Calculated properties

Crystal  Symmetry  System  Method  Result
Be4SnS4  R-3m  -  r2SCAN+rVV10  ρ_calc 3.27 g/cm3; decomposition energy (negative if stable) 66 meV atom⁻¹; cohesive energy 4.51 eV atom⁻¹; D(EF) 0.07 per eV per atom
AgCuSF6  P1  -  r2SCAN+rVV10  ρ_calc 4.39 g/cm3; decomposition energy (negative if stable) 25 meV atom⁻¹; cohesive energy 3.38 eV atom⁻¹
PON  C2  -  r2SCAN meta-GGA  ρ_calc 3.51 g/cm3; decomposition energy (negative if stable) 176 meV atom⁻¹; cohesive energy 4.78 eV atom⁻¹
Ga2SiTe5  P2_1  -  r2SCAN+rVV10  ρ_calc 5.29 g/cm3; decomposition energy (negative if stable) 35 meV atom⁻¹; cohesive energy 3.16 eV atom⁻¹
FeScO3  Cm  -  r2SCAN meta-GGA  ρ_calc 4.34 g/cm3; cohesive energy 6.11 eV atom⁻¹
GeSb2Se5  C2/m  -  r2SCAN+rVV10  ρ_calc 5.26 g/cm3; decomposition energy (negative if stable) 166 meV atom⁻¹; cohesive energy 3.02 eV atom⁻¹; D(EF) 0.08 per eV per atom
ScGa5As  Cmcm  -  r2SCAN meta-GGA  ρ_calc 5.49 g/cm3; decomposition energy (negative if stable) 75 meV atom⁻¹; cohesive energy 3.39 eV atom⁻¹; D(EF) 0.27 per eV per atom
Sn2SbO6  P2_1  -  r2SCAN+rVV10  ρ_calc 6.81 g/cm3; decomposition energy (negative if stable) 15 meV atom⁻¹; cohesive energy 4.79 eV atom⁻¹
Bi2AlO5  P1  -  r2SCAN+rVV10  ρ_calc 8.42 g/cm3; decomposition energy (negative if stable) 39 meV atom⁻¹; cohesive energy 4.77 eV atom⁻¹
TiSn3Sb5  P-43n  -  DFT (PBEsol)  ρ_calc 6.96 g/cm3; D(EF) 0.47 per eV per atom
Ba2OSe  Pmmn  -  r2SCAN+rVV10  ρ_calc 5.26 g/cm3; decomposition energy (negative if stable) 25 meV atom⁻¹; cohesive energy 5.09 eV atom⁻¹
ScRuMoO6  Cmm2  spin polarization neglected  r2SCAN meta-GGA  ρ_calc 5.57 g/cm3; cohesive energy 5.90 eV atom⁻¹; D(EF) 0.262 per eV per atom